| Compound | System | Functional | Maximum pull-back force F_max(SiF) [eV/Å] | Outward normal displacement Δz of SiF at the force maximum [Å] | Polar ejection angle θ of SiF at the moment of escape [deg] | Lateral kinetic energy of SiF as it clears the surface [eV] | ro-vibrational KE of SiF upon detachment from the surface [eV] | Substrate kinetic energy as SiF escapes from the surface [eV] |
|---|---|---|---|---|---|---|---|---|
| SiO2(101) (α-cristobalite) with a surface F density of 4.9 nm⁻² | recoil ejection of SiF from the surface, kick 50° from the outward normal at a random open azimuth to the group SiF as a whole, which has 3 Si-O bonds to the surface and whose Si lies 1.45 Å below the highest atom, 1.63 nm² cell at 0 K, one trajectory after a recoil of 29.55 eV | r2SCAN molecular dynamics | 9.38 | 0.66 | 68 | 7.76 | 0.10 | 3.16 |